Simulation summary

- PdBi$_2$ in Pa-3, no. 205, compare: structure: RPBE against the same structure energy in RPBE above the lower structure in its try's report 71 meV per atom